a-InGaZnO₄ (low density, 4.75 g/cc), In atom (neighbours O at 2.06, 2.07, 2.08 and 2.10 Å; nearest metal Zn at 3.01 Å; 3.78 Å from the defect) at an O vacancy holding one H (charge 0; as H on metal; the missing O was bonded to 1 Ga and 3 Zn; nearest metals Ga at 1.6 Å, Zn at 1.8 Å, Zn at 2.2 Å, Zn at 3.7 Å and Zn at 3.8 Å) by DFT (r2SCAN) (remark: a learned potential made the glass; this form is never the stable one in HSE06) -> integrated s spin density within the atom's PAW sphere 0.006 electrons, α minus β p-electron population in the atom's PAW sphere 0.003 electrons, d contribution to the atomic spin moment inside the PAW sphere 0.000 electrons
amorphous phase of In-Ga-Zn-O with 1:4:1 cation stoichiometry, In atom (neighbours O at 2.11, 2.11, 2.13, 2.16, 2.30 and 2.33 Å; nearest metal Ga at 3.03 Å; 3.62 Å from the defect) at an O vacancy (charge +1; the missing O was bonded to 2 Ga and 1 Zn; nearest metals Zn at 1.8 Å, Ga at 1.8 Å, Ga at 2.3 Å, Zn at 3.5 Å and In at 3.6 Å) by LAK on r²SCAN geometries (remark: a learned potential made the glass; this form is never the stable one in HSE06) -> integrated s spin density within the atom's PAW sphere 0.001 electrons, α minus β p-electron population in the atom's PAW sphere 0.000 electrons, d contribution to the atomic spin moment inside the PAW sphere 0.000 electrons